DFT results

1. Si74H20N6 glass (2.265 g/cc): r2SCAN+rVV10 (remark: a learned potential made the glass; this method failed its lab check; its conductivities tend to be low) 100 K thermal conductivity by the Allen-Feldman (AF) method 0.377 W/(m K), 150 K thermal conductivity by the Allen-Feldman (AF) method 0.492 W/(m K), 200 K thermal conductivity by the Allen-Feldman (AF) method 0.560 W/(m K), 250 K thermal conductivity by the Allen-Feldman (AF) method 0.601 W/(m K), 400 K thermal conductivity by the Allen-Feldman (AF) method 0.657 W/(m K), 500 K thermal conductivity by the Allen-Feldman (AF) method 0.672 W/(m K)
2. B51N35C14 glass (2.341 g/cc): r2SCAN+rVV10 (remark: a learned potential made the glass; this method failed its lab check; its conductivities tend to be low) 600 K thermal conductivity by the Allen-Feldman (AF) method 2.51 W/(m K)
3. 50.4Ta2O5-49.6GeO2 glass (mol%): r2SCAN+rVV10 (remark: a learned potential made the glass; this method failed its lab check; its conductivities tend to be low) 100 K thermal conductivity by the Allen-Feldman (AF) method 0.341 W/(m K), 150 K thermal conductivity by the Allen-Feldman (AF) method 0.448 W/(m K), 200 K thermal conductivity by the Allen-Feldman (AF) method 0.523 W/(m K), 250 K thermal conductivity by the Allen-Feldman (AF) method 0.578 W/(m K), 400 K thermal conductivity by the Allen-Feldman (AF) method 0.675 W/(m K), 500 K thermal conductivity by the Allen-Feldman (AF) method 0.708 W/(m K)
4. Ge21P9Se70 glass: r2SCAN+rVV10 (remark: a learned potential made the glass; this method failed its lab check; its conductivities tend to be low) 100 K thermal conductivity by the Allen-Feldman (AF) method 0.125 W/(m K), 150 K thermal conductivity by the Allen-Feldman (AF) method 0.133 W/(m K), 200 K thermal conductivity by the Allen-Feldman (AF) method 0.137 W/(m K), 250 K thermal conductivity by the Allen-Feldman (AF) method 0.139 W/(m K), 400 K thermal conductivity by the Allen-Feldman (AF) method 0.142 W/(m K), 500 K thermal conductivity by the Allen-Feldman (AF) method 0.143 W/(m K)
5. Si12Te49Se39 glass: r2SCAN+rVV10 (remark: a learned potential made the glass; this method failed its lab check; its conductivities tend to be low) 100 K thermal conductivity by the Allen-Feldman (AF) method 0.120 W/(m K), 150 K thermal conductivity by the Allen-Feldman (AF) method 0.124 W/(m K), 200 K thermal conductivity by the Allen-Feldman (AF) method 0.126 W/(m K), 250 K thermal conductivity by the Allen-Feldman (AF) method 0.127 W/(m K), 400 K thermal conductivity by the Allen-Feldman (AF) method 0.128 W/(m K), 500 K thermal conductivity by the Allen-Feldman (AF) method 0.129 W/(m K)
6. 78Al2O3-22P2O5 glass (mol%): r2SCAN+rVV10 (remark: a learned potential made the glass; this method failed its lab check; its conductivities tend to be low) 600 K thermal conductivity by the Allen-Feldman (AF) method 1.36 W/(m K)
7. 91.3SiO2-8.7Al2O3 glass (mol%): r2SCAN+rVV10 (remark: a learned potential made the glass; this method failed its lab check; its conductivities tend to be low) 100 K thermal conductivity by the Allen-Feldman (AF) method 0.458 W/(m K), 150 K thermal conductivity by the Allen-Feldman (AF) method 0.643 W/(m K), 200 K thermal conductivity by the Allen-Feldman (AF) method 0.772 W/(m K), 250 K thermal conductivity by the Allen-Feldman (AF) method 0.867 W/(m K), 400 K thermal conductivity by the Allen-Feldman (AF) method 1.04 W/(m K), 500 K thermal conductivity by the Allen-Feldman (AF) method 1.10 W/(m K)
8. 64.8HfO2-11.7La2O3-23.5TiO2 glass (mol%): r2SCAN+rVV10 (remark: a learned potential made the glass; this method failed its lab check; its conductivities tend to be low) 100 K thermal conductivity by the Allen-Feldman (AF) method 0.400 W/(m K), 150 K thermal conductivity by the Allen-Feldman (AF) method 0.550 W/(m K), 200 K thermal conductivity by the Allen-Feldman (AF) method 0.664 W/(m K), 250 K thermal conductivity by the Allen-Feldman (AF) method 0.747 W/(m K), 400 K thermal conductivity by the Allen-Feldman (AF) method 0.881 W/(m K), 500 K thermal conductivity by the Allen-Feldman (AF) method 0.922 W/(m K)
9. As29Te71 glass: r2SCAN+rVV10 (remark: a learned potential made the glass; this method failed its lab check; its conductivities tend to be low) 600 K thermal conductivity by the Allen-Feldman (AF) method 0.133 W/(m K)
10. Ga28Se72 glass: r2SCAN+rVV10 (remark: a learned potential made the glass; this method failed its lab check; its conductivities tend to be low) 100 K thermal conductivity by the Allen-Feldman (AF) method 0.152 W/(m K), 150 K thermal conductivity by the Allen-Feldman (AF) method 0.163 W/(m K), 200 K thermal conductivity by the Allen-Feldman (AF) method 0.168 W/(m K), 250 K thermal conductivity by the Allen-Feldman (AF) method 0.170 W/(m K), 400 K thermal conductivity by the Allen-Feldman (AF) method 0.173 W/(m K), 500 K thermal conductivity by the Allen-Feldman (AF) method 0.173 W/(m K)
11. 75.8TiO2-24.2Bi2O3 glass (mol%): r2SCAN+rVV10 (remark: a learned potential made the glass; this method failed its lab check; its conductivities tend to be low) 100 K thermal conductivity by the Allen-Feldman (AF) method 0.372 W/(m K), 150 K thermal conductivity by the Allen-Feldman (AF) method 0.537 W/(m K), 200 K thermal conductivity by the Allen-Feldman (AF) method 0.660 W/(m K), 250 K thermal conductivity by the Allen-Feldman (AF) method 0.748 W/(m K), 400 K thermal conductivity by the Allen-Feldman (AF) method 0.891 W/(m K), 500 K thermal conductivity by the Allen-Feldman (AF) method 0.936 W/(m K)
12. As7S73Te20 glass: r2SCAN+rVV10 (remark: a learned potential made the glass; this method failed its lab check; its conductivities tend to be low) 600 K thermal conductivity by the Allen-Feldman (AF) method 0.151 W/(m K)
13. Ge25In13Se62 glass: r2SCAN+rVV10 (remark: a learned potential made the glass; this method failed its lab check; its conductivities tend to be low) 100 K thermal conductivity by the Allen-Feldman (AF) method 0.155 W/(m K), 150 K thermal conductivity by the Allen-Feldman (AF) method 0.167 W/(m K), 200 K thermal conductivity by the Allen-Feldman (AF) method 0.172 W/(m K), 250 K thermal conductivity by the Allen-Feldman (AF) method 0.174 W/(m K), 400 K thermal conductivity by the Allen-Feldman (AF) method 0.177 W/(m K), 500 K thermal conductivity by the Allen-Feldman (AF) method 0.178 W/(m K)
14. 70.1ZnO-29.9In2O3 glass (mol%): r2SCAN+rVV10 (remark: a learned potential made the glass; this method failed its lab check; its conductivities tend to be low) 600 K thermal conductivity by the Allen-Feldman (AF) method 0.863 W/(m K)
15. Si0.85Mg0.15O0.74N0.74 glass: r2SCAN+rVV10 (remark: a learned potential made the glass; this method failed its lab check; its conductivities tend to be low) 600 K thermal conductivity by the Allen-Feldman (AF) method 1.44 W/(m K)
16. amorphous Hf64Sc36 oxide: r2SCAN+rVV10 (remark: a learned potential made the glass; this method failed its lab check; its conductivities tend to be low) 600 K thermal conductivity by the Allen-Feldman (AF) method 1.04 W/(m K)